Simulation summary

Within HSE06, interstitial C near the interface of nitrided SiO2 on the polar faces of 4H-SiC (0.6 Å into the amorphous SiO2 from interface 2, the C face, (000-1), of 4H-SiC against nitrided SiO2, bonded to 1 C + 3 Si at charge +2, bonded to 1 C + 2 Si at charge -4) (remark: one site in one model; one charge is only metastable; includes a wider rearrangement of the stack; its rebonding leaves an atom further out short of a bond; the defect moves or rebonds away from this site; not converged with the cell's size; this method missed its lab check) is found to have an E(-1/-3) − E_V in terms of the 4H-SiC valence band edge of 3.57 eV, an energy of the 4H-SiC CBM above the -1/-3 transition level of -0.44 eV, a -1/-3 trap level above the valence band edge of amorphous SiO2 of 5.85 eV, a thermodynamic transition level (-1/-3), energy below the conduction band minimum of amorphous SiO2 of 1.63 eV, an E(-2/-3) − E_V in terms of the 4H-SiC valence band edge of 3.28 eV and an energy of the 4H-SiC CBM above the -2/-3 transition level of -0.15 eV.